First-principles data

| Crystal | Space group | Case | Functional | Remark | Result |
|---|---|---|---|---|---|
| amorphous Al₂O₃ surface with F at an areal density of 7.2 atoms/nm² | - | C atom (bonded to 3 H and N; one of 2 alike) of intact adsorbed SiMe3(NMe2), coverage 0.90 per nm² | HSE06 ΔSCF on r²SCAN+rVV10 geometries | its lab check passed, but had no case like this; one small patch, and a learned potential made the glass; the surface is metastable, as it has a lower form; a bond of the surface opens | EB(C 1s) (adsorbate-free surface E_vac = 0, calibrated to one experimental line) 292.13 eV |
| gas-phase reaction Hf(NEtMe)4 + HF → HfF(NEtMe)3 + HNEtMe | - | - | r²SCAN-D4//PBE0-D3(BJ) | not checked against measurements | ΔH(298 K) of reaction -133.0 kJ mol⁻¹ |
| O vacancy in the vicinity of the a-InGaZnO₄/a-SiO₂ interface | - | 6.4 Å into the amorphous InGaZnO4 from interface 1, total charge +2, reaction: H in the O vacancy + H on a nearby anion → the vacancy + H2 | HISS | one path at one site in one model; not checked against measurements | backward barrier 0.45 eV |
| bare Si(100), with buckled dimers (p(2×2)) | - | reaction AsH3 → AsH2* + H*, 1.18 nm² cell | HSE06-D3(BJ)//r²SCAN+rVV10 | not checked against measurements | ΔEr for forming the adsorbed products from the non-interacting reactants -2.42 eV |
| N_W in the outermost atomic layer of W(100) | - | N relaxes off the site | rev-vdW-DF2 | metastable, as the impurity lies over 1 eV lower away from the site | h_N above the clean-surface top atomic plane -1.09 Å; off-centre displacement of the nitrogen atom 1.12 Å; minimum N–W interatomic distance 2.12 Å; q_Bader(N) -1.42 e; maximum host-atom displacement 0.46 Å |
| amorphous oxide with a metal composition of In:Ga:Zn = 2:1:1 | - | O atom (bonded to 3 In; 3.00 Å from the defect) at an O vacancy holding one H (charge -1; as H on metal; the missing O was bonded to 4 In; nearest metals In at 1.9 Å, In at 2.4 Å, In at 2.7 Å, In at 2.9 Å and In at 3.5 Å) | HSE06 on r²SCAN geometries | such values missed their lab check; a learned potential made the glass; it may ionize in a larger cell; metals trap two of the electrons, and in HSE06 such forms are almost never as stable as charge +1 | ¹⁷O quadrupole coupling constant (C_Q) 4.51 MHz |
| hydroxylated α-cristobalite SiO₂(101) with 4.9 single silanols per nm² | - | reaction O-Hf(NEtMe)3* + H → O-Hf(NEtMe)2* + HNEtMe (ligand's removal by a hydrogen atom; following O-H* + Hf(NEtMe)4 → O-Hf(NEtMe)3* + HNEtMe; the grafted Hf is bonded to one O and one OH of the surface), 1.63 nm² cell | r²SCAN+rVV10 | not checked against measurements | reaction energy after desorption of the gaseous product, relative to the separated reactants 0.19 eV |
| cyclo[C(CH(CH₃)₂)CH₂CH₂CH(CH₃)CH₂CH₂](ads) → cyclo[C(CH(CH₃)₂)CH₂CH₂CH(CH₃)CH₂CH](ads) + H(ads) on Ru(0001) | - | - | harmonic transition-state theory on r²SCAN+rVV10//rev-vdW-DF2 | the same calculation in rev-vdW-DF2 missed its lab check on barriers | 200 °C forward rate constant, log10(k/s⁻¹) 7.5; 300 °C forward rate constant, log10(k/s⁻¹) 8.5; 400 °C forward rate constant, log10(k/s⁻¹) 9.2; log10 of the reverse reaction rate per site in s⁻¹ at unit coverages and 300 °C -0.6 |
| Mo(PF₃)₅ adsorbed on the (110) facet of Mo₃Si with Si as the terminating layer | - | - | rev-vdW-DF2 | a ligand is bound by another atom than usual | d_min(Mo–Si), adsorbate Mo to surface Si 2.69 Å; d_min(F–Mo), adsorbate F to surface Mo 2.50 Å; d_min(P–Mo), adsorbate P to surface Mo 2.33 Å; maximum Mo–P bond distance in the adsorbate 2.39 Å; maximum F–P bond distance in the adsorbate 1.65 Å; Mo–F bond length in the adsorbate 2.53 Å |
| TaC | #225 | aluminum impurity atoms dissolved, rich limits set by the pure elements or spontaneous vacancies, ignoring other compounds | RPBE on r²SCAN geometries | not checked against measurements | equilibrium interstitial diffusion activation energy Q in the Ta-rich limit, measured from its lowest-energy site 9.66 eV; equilibrium interstitial diffusion activation energy Q in the C-rich limit, measured from its lowest-energy site 10.08 eV |
| TiSi | #62 | (210) slab, outer planes as cut: Si2/Ti2/Ti2/Si2 at depths of 0.0/0.1/0.6/0.8 Å, axes: 6.5 × 3.6 × 5.0 Å | rev-vdW-DF2 | not checked against measurements | surface energy per unit area 1.8 J m⁻² |
| reaction cyclo[C(CH2CH3)CH2CH2CHCH]* → EtCpH* + H* on Ru/Si-terminated CsCl-type RuSi(110) | - | EtCpH: 1-ethylcyclopentadiene | harmonic transition-state theory on RPBE//rev-vdW-DF2 | - | 200 °C forward rate constant, log10(k/s⁻¹) 6.3; 300 °C forward rate constant, log10(k/s⁻¹) 7.5; 400 °C forward rate constant, log10(k/s⁻¹) 8.4; log10 of the reverse reaction rate per site in s⁻¹ at unit coverages and 300 °C 7.0 |
| HNEt2 adsorbed on bare Mo(110) | - | coverage 0.89 per nm², intact | vdW-DF2 | - | d_min(N_ads-Mo_surf) 2.47 Å |
| Ge | - | nitrogen in an interstitial position, in the growth that favours it most, with chemical potentials relative to the elements of -1.03 eV for N | r²SCAN with HSE06 band edges + a hydrogenic model with r²SCAN's band mass | an unsure finite-size correction; a lower state may be missing; not checked against measurements | formation energy at the VBM for charge state 0 4.07 eV |
| aqueous-phase [Cr(NH₃)₂(OH)(H₂O)₃]2+ | - | octahedral, quartet | B3LYP-D4/C-PCM with no outer waters | - | chromium–nitrogen bond distance for the ammine ligand 2.060 Å; chromium–hydroxide bond length 1.863 Å; shortest Cr–O(water) distance 2.070 Å; Cr–H2O bond length (max) 2.086 Å |
| (11-20)-oriented 180° domain wall in Al₀.₇₅₀Sc₀.₁₂₅Y₀.₁₂₅N with the wurtzite structure | - | the armchair inversion boundary, one random arrangement of 240 sites | r²SCAN+rVV10 | - | a_single-domain 3.248 Å; c (single domain) 5.079 Å |
| amorphous oxide with a metal composition of In:Ga:Zn = 1:3:6 | - | O atom (bonded to 1 In and 2 Zn; 3.65 Å from the defect) at an O vacancy (charge +2; the missing O was bonded to 2 In, 1 Ga and 1 Zn; nearest metals In at 2.0 Å, Zn at 2.2 Å, Ga at 2.3 Å, In at 2.7 Å and Zn at 3.3 Å) | r2SCAN | such values missed their lab check; a learned potential made the glass; includes a lasting rearrangement of the glass | ¹⁷O quadrupole coupling constant (C_Q) 4.52 MHz; asymmetry ηQ of the quadrupole coupling tensor 0.82 |
| pristine TiN(100) | - | N atom (bonded to 2 C and Hf, and to Ti of the surface; N-C 1.47 Å, N-Hf 2.16 Å, N-surface Ti 2.29 Å) of intact adsorbed HfCp(NMe2)3, coverage 0.86 per nm² | PBEsol ΔSCF on r²SCAN+rVV10 geometries | its lab check passed, but had no case like this; the hole is probably overscreened in this small cell | N 1s binding energy (referenced to the Fermi level, calibrated to one measured line) 399.57 eV; ΔBE(N 1s) vs. the substrate peak 2.13 eV |
| amorphous oxide with a metal composition of In:Ga:Zn = 1:2:1 | - | O atom (bonded to 1 In and 2 Ga at 1.85 to 2.28 Å), defect-free, quenched sample 3 | r2SCAN | such values missed their lab check; a learned potential made the glass | ¹⁷O quadrupole coupling constant (C_Q) -3.07 MHz; asymmetry ηQ of the quadrupole coupling tensor 0.70 |
| bare Cu(111) | - | reaction [CH3S]* + Ru(EtCp)2 → EtCp* + [CH3S]Ru(EtCp) (Ru(EtCp)2 = bis(ethylcyclopentadienyl)ruthenium) at a full inhibitor layer of methanethiol (bound by MeSH → CH3S* + ½ H2; 6.1 per nm²), less one molecule per cell,, 1.48 nm² cell, gas at 10 Pa | transition-state theory on optB88-vdW//r²SCAN+rVV10 | not checked against measurements; a lower path may exist; from a constrained structure, not a true saddle; the products lie above the transition state; with estimated vibrations | decadic logarithm of the rate coefficient in s⁻¹ for reaction out of the adsorbed state at 250 °C -11.2 |
| a-InGaZnO₄ (cooling rate 270 K/ps) | - | In atom (with a share of the trapped electrons; neighbours O at 2.09, 2.27, 2.28 and 2.39 Å; nearest metal Zn at 2.77 Å; 1.59 Å from the defect) at an O vacancy (charge 0; the missing O was bonded to 1 In, 1 Ga and 2 Zn; nearest metals In at 1.6 Å, Zn at 1.8 Å, Ga at 2.3 Å, Zn at 2.8 Å and Ga at 3.4 Å) | LAK on r²SCAN geometries | such values missed their lab check, which had only other elements; a learned potential made the glass | ¹¹⁵In nuclear quadrupole coupling constant (C_Q) -250 MHz; asymmetry ηQ of the quadrupole coupling tensor 0.75 |
| Ir(PF₃)₂* dissociation into Ir(PF₃)* and PF₃* on the Al/Ir-terminated IrAl(110) surface | - | - | RPBE//rev-vdW-DF2 | an earlier saddle may be higher | energy barrier for the surface reaction from the adsorbed initial state 1.24 eV |
| CuAl₂ | #140 | nickel substitutional on aluminum, rich limits set by the pure elements or spontaneous vacancies, ignoring other compounds | r2SCAN | not checked against measurements | solution energy of Ni under Cu-rich conditions, relative to bulk Ni 0.02 eV; solution energy of Ni under Al-rich conditions, relative to bulk Ni 0.26 eV |
| amorphous In-Zn oxide (In:Zn = 1:5) | - | O atom (neighbours Zn at 1.90 Å (which has 3 O), Zn at 1.94 Å (4 O), Zn at 2.00 Å (4 O), In at 2.26 Å (5 O); 2.7 Å from the defect) at an O vacancy holding two H (charge +1; as two H on metals; the missing O was bonded to 4 Zn; nearest metals Zn at 1.8 Å, Zn at 1.9 Å, Zn at 2.3 Å, Zn at 2.4 Å and Zn at 3.1 Å) | r2SCAN | a learned potential made the glass; the structure isn't a minimum in HSE06; this form is never the stable one in HSE06 | ¹⁷O isotropic hfcc -10.5 MHz; principal ¹⁷O HFCC (smallest in magnitude) 2.1 MHz; ¹⁷O hyperfine principal value (intermediate in magnitude) 2.2 MHz; largest-magnitude ¹⁷O A-tensor principal component -35.8 MHz |